Task: estimate the r2SCAN+U result for Sr2HfVO6 in C2/m.
Answer: quadrupole coupling size (Hf) 704 MHz, highest NQR line (Hf) 150 MHz, field gradient Vzz (V) 5.90 ×10²¹ V/m², field gradient's asymmetry (V) 0.16, quadrupole coupling size (V) 7.42 MHz and highest NQR line (V) 1.59 MHz

Q: What does DFT-r2SCAN give for Ba₄Zn₄N in No. 139?
A: The quadrupole coupling size (N) is 0.956 MHz and the highest NQR line (N) is 0.717 MHz.

Task: estimate the DFT-r2SCAN result for LaPd2CuGa2 in Cmmm.
Answer: quadrupole coupling size (Pd) 59.4 MHz, highest NQR line (Pd) 15.9 MHz, field gradient Vzz (Cu) -0.80 ×10²¹ V/m², field gradient's asymmetry (Cu) 0.04, quadrupole coupling size (Cu) 4.26 MHz and highest NQR line (Cu) 2.13 MHz

Q: What does DFT-r2SCAN give for Cr₂MnAl in No. 99?
A: The quadrupole coupling size (Al) is 2.14 MHz and the highest NQR line (Al) is 0.643 MHz.

Task: estimate the r2SCAN+rVV10 result for La₃CuGeSe₇ in No. 173.
Answer: quadrupole coupling size (Cu) 36.6 MHz, highest NQR line (Cu) 18.3 MHz, field gradient Vzz (Ge) -1.63 ×10²¹ V/m², field gradient's asymmetry (Ge) 0.00, quadrupole coupling size (Ge) 7.74 MHz and highest NQR line (Ge) 1.29 MHz

Task: estimate the r2SCAN+rVV10 result for Tl₂UO₂Cl₄ in No. 12.
Answer: quadrupole coupling size (O) 0.344 MHz, highest NQR line (O) 0.097 MHz, field gradient Vzz (Cl) -6.40 ×10²¹ V/m², field gradient's asymmetry (Cl) 0.47, quadrupole coupling size (Cl) 12.6 MHz and highest NQR line (Cl) 6.56 MHz

Task: estimate the DFT-r2SCAN result for MgNi₉Sb₂ in No. 123.
Answer: quadrupole coupling size (Sb) 27.9 MHz and highest NQR line (Sb) 8.38 MHz

Q: What does r2SCAN+rVV10 give for BaSnAsO in No. 186?
A: The quadrupole coupling size (O) is 4.54 MHz and the highest NQR line (O) is 1.36 MHz.

Q: What does DFT-r2SCAN give for Pt₆Cu₂Al in No. 136?
A: The quadrupole coupling size (Al) is 3.90 MHz and the highest NQR line (Al) is 1.04 MHz.

Task: estimate the r2SCAN+U result for MgGaCrO4 in P4122.
Answer: quadrupole coupling size (Ga) 9.08 MHz, highest NQR line (Ga) 5.07 MHz, field gradient Vzz (Cr) 0.66 ×10²¹ V/m², field gradient's asymmetry (Cr) 0.57, quadrupole coupling size (Cr) 2.40 MHz and highest NQR line (Cr) 1.26 MHz

Task: estimate the DFT-r2SCAN result for Ba₂MgAg₆Al in No. 166.
Answer: quadrupole coupling size (Mg) 10.9 MHz, highest NQR line (Mg) 3.28 MHz, field gradient Vzz (Ag) -7.91 ×10²¹ V/m², field gradient's asymmetry (Ag) 0.63, field gradient Vzz (Al) 2.11 ×10²¹ V/m² and field gradient's asymmetry (Al) 0.00

Q: What does r2SCAN+rVV10 give for CsLaZn₂Br₈ in No. 148?
A: The quadrupole coupling size (La) is 7.27 MHz, the highest NQR line (La) is 1.56 MHz, the field gradient Vzz (Zn) is -4.37 ×10²¹ V/m², the field gradient's asymmetry (Zn) is 0.00, the quadrupole coupling size (Zn) is 12.9 MHz and the highest NQR line (Zn) is 3.86 MHz.

Q: What does DFT-r2SCAN give for CaAsO₃ in No. 63?
A: The quadrupole coupling size (As) is 107 MHz and the highest NQR line (As) is 61.3 MHz.

Task: estimate the r2SCAN+U result for Rb3U3Ge2O13 in P-62c.
Answer: quadrupole coupling size (Ge) 27.8 MHz and highest NQR line (Ge) 4.63 MHz

Task: estimate the DFT-r2SCAN result for Pd₄CuAgAu₂ in No. 123.
Answer: quadrupole coupling size (Cu) 2.06 MHz, highest NQR line (Cu) 1.03 MHz, field gradient Vzz (Ag) 0.49 ×10²¹ V/m² and field gradient's asymmetry (Ag) 0.00

Task: estimate the DFT-r2SCAN result for Nb₂Cr₃Ru in No. 194.
Answer: quadrupole coupling size (Cr) 7.52 MHz, highest NQR line (Cr) 4.12 MHz, field gradient Vzz (Ru) -3.09 ×10²¹ V/m², field gradient's asymmetry (Ru) 0.80, quadrupole coupling size (Ru) 34.4 MHz and highest NQR line (Ru) 9.41 MHz